Relaxed structures from a DFT study of the reaction As4(g) → As4* (adsorption of a growth species) on clean Si(111)-2×2 with adatoms

They can include metastable forms and reference structures, such as a clean host or a free molecule. Learned potentials proposed many of the starting structures, and made any amorphous part.

A slab (As4H12Si99), relaxed in r2SCAN+rVV10 with the first 36 atoms held:
115
Lattice="13.3149 0 0 6.6575 11.5311 0 0 0 30" pbc="T T F"
H 0 0 6
H 6.657 0 6
H 3.329 1.922 6
H 9.986 1.922 6
H 6.658 3.844 6
H 13.315 3.844 6
H 3.329 5.766 6
H 9.986 5.766 6
H 6.657 7.687 6
H 13.315 7.687 6
H 9.986 9.609 6
H 16.644 9.609 6
Si 0 0 7.49
Si 6.657 0 7.49
Si 3.329 1.922 7.49
Si 9.986 1.922 7.49
Si 6.658 3.844 7.49
Si 13.315 3.844 7.49
Si 3.329 5.766 7.49
Si 9.986 5.766 7.49
Si 6.657 7.687 7.49
Si 13.315 7.687 7.49
Si 9.986 9.609 7.49
Si 16.644 9.609 7.49
Si 2.219 0 8.275
Si 8.877 0 8.275
Si 5.548 1.922 8.275
Si 12.205 1.922 8.275
Si 2.219 3.844 8.275
Si 8.877 3.844 8.275
Si 5.548 5.766 8.275
Si 12.205 5.766 8.275
Si 8.877 7.687 8.275
Si 15.534 7.687 8.275
Si 5.548 9.609 8.275
Si 12.205 9.609 8.275
Si 2.21 0.008 10.639
Si 5.548 1.922 10.587
Si 12.211 1.922 10.639
Si 15.524 3.836 10.639
Si 8.879 3.851 10.635
Si 5.554 5.765 10.638
Si 12.206 5.768 10.586
Si 8.872 7.687 10.638
Si 15.53 7.688 10.638
Si 5.549 9.607 10.586
Si 12.211 9.61 10.638
Si 15.536 11.524 10.636
Si 4.444 0.022 11.391
Si 7.743 1.922 11.384
Si 4.444 3.821 11.39
Si 11.115 3.872 11.395
Si 14.398 5.763 11.404
Si 4.449 7.706 11.396
Si 11.107 7.669 11.396
Si 7.74 9.612 11.404
Si 17.773 11.503 11.395
Si 14.421 1.922 11.469
Si 7.769 5.768 11.451
Si 14.427 9.607 11.451
Si 4.47 0.061 13.746
Si 7.728 1.922 13.726
Si 4.47 3.783 13.745
Si 11.135 3.904 13.738
Si 17.792 11.471 13.738
Si 7.777 5.782 13.823
Si 14.338 5.753 13.764
Si 11.129 7.619 13.751
Si 17.786 7.756 13.752
Si 7.681 9.623 13.764
Si 14.434 9.594 13.823
Si 14.405 1.922 13.852
Si 10.009 1.922 14.202
Si 16.638 5.769 14.18
Si 9.98 9.606 14.18
Si 3.315 1.922 14.646
Si 6.671 3.853 14.595
Si 13.329 11.523 14.596
Si 13.304 0.012 14.695
Si 13.304 3.833 14.694
Si 9.982 5.761 14.659
Si 6.656 7.684 14.658
Si 13.314 7.692 14.658
Si 16.64 9.615 14.66
Si 10.003 1.924 16.447
Si 16.597 5.777 16.459
Si 9.939 9.605 16.459
Si 6.659 0.009 16.982
Si 6.658 3.836 16.981
Si 3.303 1.924 17.064
Si 13.175 3.921 17.106
Si 10.122 5.76 17.06
Si 13.222 7.553 17.064
Si 6.566 7.824 17.065
Si 16.78 9.619 17.061
Si 19.831 11.457 17.107
Si 8.987 0.131 17.598
Si 8.985 3.716 17.597
Si 15.52 3.979 17.608
Si 5.402 5.788 17.577
Si 15.568 7.614 17.573
Si 8.912 7.765 17.573
Si 12.059 9.589 17.577
Si 8.861 11.4 17.608
Si 5.535 1.923 17.761
Si 11.97 1.923 17.767
Si 12.186 5.766 18.182
Si 18.844 9.61 18.182
Si 16.624 5.786 18.87
Si 9.966 9.592 18.87
Si 9.694 1.925 19.103
As 7.019 1.924 19.679
As 9.395 1.938 21.587
As 7.274 0.719 21.79
As 7.28 3.171 21.764

A slab (As4H12Si99), relaxed in r2SCAN+rVV10 with the first 36 atoms held:
115
Lattice="13.3149 0 0 6.6575 11.5311 0 0 0 30" pbc="T T F"
H 0 0 6
H 6.657 0 6
H 3.329 1.922 6
H 9.986 1.922 6
H 6.658 3.844 6
H 13.315 3.844 6
H 3.329 5.766 6
H 9.986 5.766 6
H 6.657 7.687 6
H 13.315 7.687 6
H 9.986 9.609 6
H 16.644 9.609 6
Si 0 0 7.49
Si 6.657 0 7.49
Si 3.329 1.922 7.49
Si 9.986 1.922 7.49
Si 6.658 3.844 7.49
Si 13.315 3.844 7.49
Si 3.329 5.766 7.49
Si 9.986 5.766 7.49
Si 6.657 7.687 7.49
Si 13.315 7.687 7.49
Si 9.986 9.609 7.49
Si 16.644 9.609 7.49
Si 2.219 0 8.275
Si 8.877 0 8.275
Si 5.548 1.922 8.275
Si 12.205 1.922 8.275
Si 2.219 3.844 8.275
Si 8.877 3.844 8.275
Si 5.548 5.766 8.275
Si 12.205 5.766 8.275
Si 8.877 7.687 8.275
Si 15.534 7.687 8.275
Si 5.548 9.609 8.275
Si 12.205 9.609 8.275
Si 2.215 0.005 10.638
Si 5.545 1.921 10.587
Si 12.21 1.927 10.636
Si 2.221 3.84 10.638
Si 8.874 3.849 10.639
Si 5.559 5.761 10.639
Si 12.207 5.768 10.586
Si 8.875 7.676 10.639
Si 15.532 7.693 10.638
Si 5.548 9.609 10.587
Si 12.208 9.606 10.638
Si 15.527 11.53 10.636
Si 4.449 0.019 11.396
Si 7.733 1.925 11.395
Si 4.454 3.821 11.404
Si 11.111 3.875 11.394
Si 14.403 5.766 11.396
Si 4.454 7.704 11.391
Si 11.107 7.663 11.404
Si 7.745 9.603 11.391
Si 17.765 11.51 11.384
Si 1.11 1.925 11.45
Si 7.769 5.763 11.469
Si 14.422 9.61 11.45
Si 7.695 1.926 13.738
Si 11.128 3.908 13.738
Si 4.475 7.746 13.746
Si 7.698 9.607 13.746
Si 17.772 11.498 13.726
Si 4.481 0.064 13.752
Si 14.433 1.939 13.823
Si 4.493 3.776 13.764
Si 14.348 5.761 13.752
Si 11.127 7.606 13.764
Si 14.405 9.61 13.823
Si 7.776 5.749 13.852
Si 9.974 1.943 14.202
Si 3.329 5.758 14.18
Si 9.992 9.605 14.18
Si 13.315 0.016 14.596
Si 6.664 7.676 14.646
Si 16.629 9.617 14.596
Si 6.664 0 14.66
Si 3.325 1.919 14.658
Si 6.672 3.84 14.694
Si 13.312 3.838 14.66
Si 9.982 5.751 14.694
Si 13.319 7.689 14.658
Si 9.975 1.94 16.447
Si 3.343 5.727 16.46
Si 10.013 9.578 16.46
Si 16.65 9.617 16.981
Si 19.963 11.53 16.981
Si 6.595 0.123 17.061
Si 3.492 1.914 17.065
Si 6.66 3.686 17.106
Si 13.24 3.959 17.06
Si 10.121 5.685 17.106
Si 13.241 7.542 17.064
Si 6.67 7.666 17.064
Si 8.934 0.162 17.598
Si 12.037 1.953 17.598
Si 2.267 3.913 17.573
Si 5.438 5.688 17.609
Si 15.587 7.553 17.578
Si 8.999 7.744 17.609
Si 12.121 9.603 17.573
Si 8.966 11.418 17.578
Si 8.992 3.644 17.767
Si 5.554 9.599 17.762
Si 5.557 1.907 18.182
Si 12.214 5.75 18.182
Si 3.321 5.74 18.87
Si 10.012 9.603 18.87
Si 10.132 1.669 19.104
As 18.127 10.885 19.68
As 10.277 1.408 21.588
As 12.395 0.185 21.783
As 16.929 10.492 21.773

A slab (As4H12Si99), relaxed in r2SCAN+rVV10 with the first 36 atoms held:
115
Lattice="13.3149 0 0 6.6575 11.5311 0 0 0 30" pbc="T T F"
H 0 0 6
H 6.657 0 6
H 3.329 1.922 6
H 9.986 1.922 6
H 6.658 3.844 6
H 13.315 3.844 6
H 3.329 5.766 6
H 9.986 5.766 6
H 6.657 7.687 6
H 13.315 7.687 6
H 9.986 9.609 6
H 16.644 9.609 6
Si 0 0 7.49
Si 6.657 0 7.49
Si 3.329 1.922 7.49
Si 9.986 1.922 7.49
Si 6.658 3.844 7.49
Si 13.315 3.844 7.49
Si 3.329 5.766 7.49
Si 9.986 5.766 7.49
Si 6.657 7.687 7.49
Si 13.315 7.687 7.49
Si 9.986 9.609 7.49
Si 16.644 9.609 7.49
Si 2.219 0 8.275
Si 8.877 0 8.275
Si 5.548 1.922 8.275
Si 12.205 1.922 8.275
Si 2.219 3.844 8.275
Si 8.877 3.844 8.275
Si 5.548 5.766 8.275
Si 12.205 5.766 8.275
Si 8.877 7.687 8.275
Si 15.534 7.687 8.275
Si 5.548 9.609 8.275
Si 12.205 9.609 8.275
Si 2.213 0.006 10.636
Si 5.547 1.923 10.586
Si 12.214 1.922 10.641
Si 15.53 3.84 10.638
Si 8.875 3.852 10.636
Si 5.553 5.768 10.638
Si 12.202 5.766 10.586
Si 8.873 7.68 10.641
Si 15.533 7.689 10.636
Si 5.549 9.612 10.586
Si 12.214 9.605 10.637
Si 15.533 11.522 10.637
Si 4.449 0.018 11.383
Si 7.746 1.922 11.383
Si 4.451 3.821 11.395
Si 11.108 3.864 11.398
Si 14.391 5.766 11.393
Si 4.455 7.717 11.393
Si 11.107 7.666 11.401
Si 7.743 9.609 11.397
Si 17.766 11.51 11.401
Si 1.112 1.923 11.464
Si 7.765 5.764 11.464
Si 14.428 9.603 11.453
Si 4.47 0.061 13.733
Si 7.698 1.925 13.733
Si 4.462 3.804 13.742
Si 14.348 5.767 13.738
Si 17.79 7.754 13.738
Si 14.422 1.923 13.843
Si 11.14 3.91 13.754
Si 7.768 5.768 13.843
Si 11.14 7.621 13.759
Si 7.687 9.604 13.753
Si 14.435 9.59 13.827
Si 17.789 11.46 13.759
Si 9.99 1.923 14.177
Si 16.63 5.789 14.187
Si 9.983 9.607 14.177
Si 3.332 1.923 14.639
Si 6.654 3.842 14.639
Si 13.324 11.516 14.596
Si 0.005 0.004 14.663
Si 13.322 3.842 14.668
Si 9.98 5.764 14.663
Si 6.656 7.68 14.668
Si 13.323 7.689 14.673
Si 16.638 9.603 14.672
Si 16.634 5.783 16.438
Si 9.995 1.926 16.457
Si 9.98 9.604 16.457
Si 6.626 0.055 16.978
Si 3.355 1.937 17.039
Si 6.631 3.829 17.039
Si 13.254 3.976 17.07
Si 10.144 5.777 17.07
Si 13.27 7.56 17.082
Si 6.574 7.807 17.07
Si 16.777 9.584 17.082
Si 19.884 11.401 17.069
Si 8.951 0.09 17.579
Si 12.103 1.93 17.576
Si 8.957 3.757 17.596
Si 15.6 4.007 17.596
Si 5.375 5.79 17.596
Si 15.612 7.553 17.646
Si 8.922 7.781 17.576
Si 12.091 9.59 17.579
Si 8.912 11.418 17.596
Si 5.538 1.94 17.913
Si 12.213 5.769 18.184
Si 18.857 9.605 18.184
Si 9.989 1.921 18.868
Si 9.985 9.606 18.868
Si 3.364 5.706 19.063
As 4.489 3.756 20.036
As 6.054 1.058 20.153
As 4.204 1.826 21.545
As 6.317 3.051 21.534

A slab (As4H12Si99), relaxed in r2SCAN+rVV10 with the first 36 atoms held:
115
Lattice="13.3149 0 0 6.6575 11.5311 0 0 0 30" pbc="T T F"
H 0 0 6
H 6.657 0 6
H 3.329 1.922 6
H 9.986 1.922 6
H 6.658 3.844 6
H 13.315 3.844 6
H 3.329 5.766 6
H 9.986 5.766 6
H 6.657 7.687 6
H 13.315 7.687 6
H 9.986 9.609 6
H 16.644 9.609 6
Si 0 0 7.49
Si 6.657 0 7.49
Si 3.329 1.922 7.49
Si 9.986 1.922 7.49
Si 6.658 3.844 7.49
Si 13.315 3.844 7.49
Si 3.329 5.766 7.49
Si 9.986 5.766 7.49
Si 6.657 7.687 7.49
Si 13.315 7.687 7.49
Si 9.986 9.609 7.49
Si 16.644 9.609 7.49
Si 2.219 0 8.275
Si 8.877 0 8.275
Si 5.548 1.922 8.275
Si 12.205 1.922 8.275
Si 2.219 3.844 8.275
Si 8.877 3.844 8.275
Si 5.548 5.766 8.275
Si 12.205 5.766 8.275
Si 8.877 7.687 8.275
Si 15.534 7.687 8.275
Si 5.548 9.609 8.275
Si 12.205 9.609 8.275
Si 2.218 0.006 10.638
Si 5.55 1.924 10.586
Si 12.213 1.925 10.636
Si 2.215 3.837 10.641
Si 8.872 3.851 10.641
Si 5.556 5.763 10.636
Si 12.207 5.763 10.586
Si 8.876 7.682 10.638
Si 15.526 7.693 10.636
Si 5.549 9.609 10.586
Si 12.207 9.609 10.636
Si 15.526 11.526 10.637
Si 4.456 0.029 11.394
Si 7.742 1.923 11.401
Si 4.45 3.823 11.397
Si 11.108 3.865 11.397
Si 14.4 5.765 11.401
Si 4.448 7.706 11.383
Si 11.113 7.658 11.393
Si 7.741 9.609 11.395
Si 17.763 11.513 11.382
Si 1.109 1.919 11.464
Si 7.767 5.768 11.464
Si 14.417 9.609 11.453
Si 4.476 0.066 13.738
Si 11.134 7.622 13.737
Si 4.475 7.746 13.732
Si 7.72 9.61 13.741
Si 17.79 11.472 13.732
Si 1.11 1.924 13.843
Si 7.688 1.918 13.76
Si 4.473 3.772 13.753
Si 11.131 3.915 13.754
Si 7.768 5.764 13.843
Si 14.345 5.77 13.76
Si 14.401 9.61 13.828
Si 9.986 1.925 14.177
Si 3.329 5.762 14.177
Si 10.012 9.609 14.185
Si 6.656 7.692 14.639
Si 16.625 9.609 14.597
Si 6.656 11.527 14.639
Si 3.322 1.917 14.668
Si 13.316 3.838 14.663
Si 6.658 3.85 14.664
Si 9.98 5.771 14.667
Si 13.311 7.695 14.673
Si 13.311 11.523 14.673
Si 9.999 9.612 16.436
Si 9.976 1.934 16.456
Si 16.634 5.76 16.458
Si 6.655 7.717 17.039
Si 16.707 9.611 16.979
Si 6.654 11.503 17.039
Si 6.567 0.103 17.083
Si 3.472 1.911 17.069
Si 6.584 3.705 17.07
Si 13.244 3.984 17.07
Si 10.13 5.78 17.069
Si 13.223 7.586 17.082
Si 8.916 0.109 17.579
Si 12.085 1.948 17.595
Si 8.931 3.762 17.576
Si 2.275 3.93 17.577
Si 5.427 5.741 17.598
Si 15.572 7.581 17.579
Si 8.984 7.826 17.595
Si 12.045 9.61 17.642
Si 8.981 11.396 17.595
Si 5.57 9.609 17.915
Si 5.545 1.915 18.184
Si 12.204 5.773 18.183
Si 9.982 1.924 18.867
Si 16.638 5.766 18.87
Si 9.91 9.611 19.062
As 7.662 9.612 20.033
As 17.862 9.59 20.156
As 6.149 8.358 21.521
As 19.448 10.801 21.559

A slab (As4H12Si99), relaxed in r2SCAN+rVV10 with the first 36 atoms held:
115
Lattice="13.3149 0 0 6.6575 11.5311 0 0 0 30" pbc="T T F"
H 0 0 6
H 6.657 0 6
H 3.329 1.922 6
H 9.986 1.922 6
H 6.658 3.844 6
H 13.315 3.844 6
H 3.329 5.766 6
H 9.986 5.766 6
H 6.657 7.687 6
H 13.315 7.687 6
H 9.986 9.609 6
H 16.644 9.609 6
Si 0 0 7.49
Si 6.657 0 7.49
Si 3.329 1.922 7.49
Si 9.986 1.922 7.49
Si 6.658 3.844 7.49
Si 13.315 3.844 7.49
Si 3.329 5.766 7.49
Si 9.986 5.766 7.49
Si 6.657 7.687 7.49
Si 13.315 7.687 7.49
Si 9.986 9.609 7.49
Si 16.644 9.609 7.49
Si 2.219 0 8.275
Si 8.877 0 8.275
Si 5.548 1.922 8.275
Si 12.205 1.922 8.275
Si 2.219 3.844 8.275
Si 8.877 3.844 8.275
Si 5.548 5.766 8.275
Si 12.205 5.766 8.275
Si 8.877 7.687 8.275
Si 15.534 7.687 8.275
Si 5.548 9.609 8.275
Si 12.205 9.609 8.275
Si 2.215 0.007 10.637
Si 5.548 1.922 10.589
Si 12.213 1.924 10.637
Si 2.216 3.837 10.637
Si 8.872 3.851 10.637
Si 5.555 5.765 10.637
Si 12.204 5.766 10.589
Si 8.871 7.681 10.637
Si 15.53 7.694 10.636
Si 5.548 9.61 10.589
Si 12.212 9.61 10.637
Si 15.53 11.526 10.637
Si 4.449 0.021 11.395
Si 7.743 1.923 11.396
Si 4.451 3.822 11.393
Si 11.107 3.865 11.396
Si 14.4 5.765 11.392
Si 4.451 7.708 11.392
Si 11.105 7.667 11.392
Si 7.743 9.61 11.396
Si 17.766 11.513 11.392
Si 1.11 1.923 11.462
Si 7.766 5.766 11.462
Si 14.424 9.61 11.458
Si 4.475 0.069 13.749
Si 7.689 1.925 13.749
Si 4.477 3.777 13.746
Si 14.348 5.765 13.744
Si 11.131 7.621 13.744
Si 4.477 7.753 13.744
Si 17.793 11.467 13.744
Si 14.424 1.924 13.839
Si 11.132 3.91 13.75
Si 7.765 5.767 13.839
Si 7.691 9.611 13.75
Si 14.424 9.61 13.832
Si 9.985 1.921 14.176
Si 3.329 5.765 14.169
Si 9.987 9.61 14.175
Si 13.315 7.693 14.646
Si 16.638 9.612 14.646
Si 13.318 0.008 14.658
Si 3.321 1.925 14.661
Si 13.317 3.84 14.658
Si 6.659 3.852 14.661
Si 9.977 5.767 14.659
Si 6.659 7.683 14.658
Si 13.318 11.526 14.653
Si 16.641 5.768 16.439
Si 9.981 1.933 16.451
Si 9.978 9.619 16.45
Si 13.237 7.568 17.042
Si 16.785 9.616 17.042
Si 6.582 0.13 17.054
Si 3.472 1.93 17.066
Si 6.578 3.723 17.066
Si 13.241 3.976 17.063
Si 10.13 5.772 17.063
Si 6.58 7.817 17.062
Si 19.894 11.41 17.062
Si 15.583 7.602 17.548
Si 8.928 0.095 17.576
Si 12.092 1.928 17.575
Si 8.927 3.755 17.577
Si 15.587 3.951 17.578
Si 5.427 5.773 17.578
Si 8.928 7.788 17.574
Si 12.097 9.612 17.575
Si 8.928 11.443 17.576
Si 5.547 1.921 18.18
Si 12.208 5.778 18.175
Si 18.851 9.614 18.173
Si 9.982 1.919 18.857
Si 16.623 5.799 18.855
Si 9.989 9.612 18.856
As 14.463 9.557 20.235
As 14.294 7.387 21.3
As 16.427 8.58 21.266
As 14.604 9.379 22.667
